Calculated properties

When an O-for-N substitution (site 2 of 4) in Ge3N8Si3 [C2] (1 in every 16 substituted) is calculated with GGA-PBEsol, the substitution energy E_sub is -0.59 eV.
We ran r²SCAN on a CN2Ti3(10-10) slab [P-3m1] (film 7.9 angstroms in thickness) and found that its density of states within about 0.2 eV of the Fermi energy is 0.405 states/eV per atom.
We ran GGA-PBEsol on a two-dimensional (2D) nanosheet of GaIn5SSe3Te2 and found that its calculated energy band gap is 1.68 eV.
When an orthorhombic magnesium germanium nitride(1 0 0) slab (film 8.3 angstroms in thickness) is calculated with MACE-MPA-0+D3(BJ) (machine-learned potential), the surface formation energy is 2.09 J m⁻².
When the (1 0 0) surface plane of BaHfTe3 (barium hafnium telluride) [Pnma] (film 8.0 angstroms in thickness) is calculated with GGA-PBEsol, the surface formation energy is 0.38 J m⁻².
We ran GGA-PBEsol on In2Si2O7 [C2/m] and found that its average distance d_avg from Si to the 5 nearest atoms is 1.860 Å.
When a Co2GeSi(1 0 0) slab [P21] (film 4.5 angstroms in thickness) is calculated with DFT-LDA (remark: doubtful: it includes the strain energy of another functional's geometry), the surface formation energy is 1.86 J m⁻².
When a sheet of ZrSSe is calculated with r²SCAN, the lattice constant a is 3.750 Å, the unit-cell parameter b is 6.493 Å, the average nearest-neighbor distance is 2.611 Å, the thickness between the outermost atoms is 3.204 Å and the average distance d_avg from Se to the 3 nearest atoms is 2.693 Å.
When a (110)-oriented film of mercury sulfide (HgS) (with a thickness of about 12 Å) is calculated with WC, the calculated energy band gap is 0.46 eV.
We ran GGA-PBE on a Eu-for-Ba substitution in Ba2YCu3O8 (barium yttrium copper oxide) [P4/mmm] (1 in every 4 substituted) and found that its density of states within about 0.4 eV of the Fermi energy is 0.549 states/eV per atom, its degree of spin polarisation around EF is 33.10 %, its net magnetic moment of the simulation cell (spin only) is 5.812 μB and its largest atomic spin magnetic moment is 6.127 μB.
When AsGa4N3 [P-43m] is calculated with GGA-PBEsol, the lattice constant a is 4.799 Å.
We ran GGA-PBE on a Ni-for-Co substitution in intermetallic Fe7Co [Im-3m] (1 in every 4 substituted) and found that its density of states within about 0.4 eV of the Fermi energy is 0.773 states/eV per atom, its degree of spin polarisation around EF is -3.44 %, its net magnetic moment of the simulation cell (spin only) is 75.06 μB and its largest atomic spin magnetic moment is 2.581 μB.